Calculated properties

ordered Mg0.5Cd0.25Zn0.25S (space group R3m), neutral Mg on the Zn site, 32-atom supercell, elemental reference states by r2SCAN → defect formation enthalpy ΔHf -1.4 eV
ordered NbS1.5Te0.5 (space group Pmn2_1), neutral H interstitial, 24-atom supercell, elemental reference states by PET-OMat-S (machine-learned potential) (remark: doubtful: it includes the strain energy of another functional's geometry) → defect formation enthalpy ΔHf -0.4 eV
titanium carbide (space group P6_3/mmc), neutral Ti vacancy, 32-atom simulation cell, C-rich chemical potentials by LDA (remark: doubtful: it includes the strain energy of another functional's geometry) → defect formation enthalpy ΔHf 7.7 eV
AgAl3 (space group P4/mmm), neutral C interstitial, -1% biaxial (001) strain, 32-atom supercell, Ag-rich conditions by PBE → defect formation enthalpy ΔHf 1.5 eV
Ni4Mn3Al (space group Im-3m), neutral Mn on the Ni site, 32-atom supercell, elemental reference states by MACE-MPA-0 (machine-learned potential) → defect formation enthalpy ΔHf 0.8 eV
Ca4In2N (space group I4_1/amd), neutral C interstitial, 28-atom supercell, elemental reference states by PBEsol → defect formation enthalpy ΔHf 2.2 eV
gray selenium (Se), neutral native Se interstitial, 27-atom supercell, elemental reference states by LDA (remark: doubtful: it includes the strain energy of another functional's geometry) → defect formation enthalpy ΔHf 1.7 eV
Mg4SnGeSi2N8 (space group P1), neutral Mg vacancy (site 2 of 4), 32-atom cell, from the pure elements by PET-OMat-S (machine-learned potential) → defect formation enthalpy ΔHf 6.3 eV
MgZn5O6 (space group P3m1), neutral Mg on the Zn site (site 5 of 5), 36-atom supercell, elemental reference states by RPBE (remark: doubtful: it includes the strain energy of another functional's geometry) → defect formation enthalpy ΔHf -2.2 eV
α-aluminum fluoride, neutral Al vacancy, 32-atom simulation cell, Al-rich chemical potentials by PBE → defect formation enthalpy ΔHf 17.7 eV
CsOs2O6 (space group I41/amd), neutral Cs vacancy, 36-atom cell, from the pure elements by PBE (remark: doubtful: it includes the strain energy of another functional's geometry) → defect formation enthalpy ΔHf 3.3 eV
rhombohedral antimony (space group R-3m), neutral N interstitial, 32-atom supercell at -2% equibiaxial strain parallel to (0001), pure elements as reservoirs by MACE-MPA-0 (machine-learned potential) (remark: doubtful: it relaxed to a cell whose proportions differ from the given one's by over 8%) → defect formation enthalpy ΔHf 2.1 eV
copper thiochromite (space group I4_1/amd), neutral Cu vacancy, 28-atom supercell, elemental reference states by vdW-DF-C09 (remark: doubtful: it includes the strain energy of another functional's geometry) → defect formation enthalpy ΔHf 0.9 eV
ordered AlP0.8As0.2 (space group R3m), neutral Al vacancy (site 2 of 5), 70-atom supercell, elemental reference states by r2SCAN+rVV10 (remark: doubtful: it includes the strain energy of another functional's geometry) → defect formation enthalpy ΔHf 4.8 eV
Sn4S5Se3 (space group Pm), neutral Se vacancy (site 2 of 3), 24-atom cell, from the pure elements by PBE+D3(BJ) → defect formation enthalpy ΔHf 1.3 eV
CdHgZnS3 (space group P3m1), neutral S vacancy (next to 3 Cd and 1 Hg), under +2% of biaxial strain in the (0001) plane (on the ordered crystal's own axes), 24-atom cell, from the pure elements by PBE (remark: doubtful) → defect formation enthalpy ΔHf 1.7 eV
HfTaNbC3 (space group I4mm), neutral C interstitial, 30-atom cell, from the pure elements by PBEsol → defect formation enthalpy ΔHf 4.3 eV
AlInO3 (space group R32), neutral Al on the In site, 40-atom supercell, elemental reference states by r2SCAN (remark: doubtful: it includes the strain energy of another functional's geometry) → defect formation enthalpy ΔHf -3.5 eV
TiMoC (space group P3m1), neutral Ti interstitial, 27-atom cell, from the pure elements by PBEsol → defect formation enthalpy ΔHf 5.1 eV
rutile tin dioxide (space group P4_2/mnm), neutral native O interstitial, +3% biaxial (001) strain, 24-atom supercell, O-rich conditions by MACE-MPA-0 (machine-learned potential) → defect formation enthalpy ΔHf 2.2 eV
Co2NiSi6 (space group C2/m), neutral Ni vacancy, 36-atom cell, from the pure elements by r2SCAN → defect formation enthalpy ΔHf 2.6 eV
TiPtSi (space group F-43m), neutral Ti on the Pt site, 24-atom supercell, elemental reference states by PBE → defect formation enthalpy ΔHf 4.7 eV
KFe2As2 (space group I4/mmm), neutral As vacancy, 25-atom supercell, elemental reference states by LDA → defect formation enthalpy ΔHf 3.1 eV
1T'-molybdenum ditelluride, neutral H interstitial, 24-atom simulation cell, Mo-rich chemical potentials by r2SCAN+D3(BJ) → defect formation enthalpy ΔHf 0.6 eV